DFT results

With PBEsol ΔSCF on r2SCAN+rVV10 geometries, we obtain for a surface Zr atom (bonded to 6 O, and to O of the adsorbate; 1.1 Å below the adsorbate-free surface's top heavy atom) beside reacted acetylacetone (enol) (split into C5H7O2 (on Zr) and H (on O)) on pristine monoclinic ZrO₂(001) (surface coverage 0.93 nm⁻²) (remark: its lab check passed, but had no case like this; the surface is metastable, as it has a lower form; other products may be lower; less sure for a transition metal in a compound) a binding energy offset of the zirconium 3d5/2 photoemission peak from the substrate's own peak of -0.04 eV.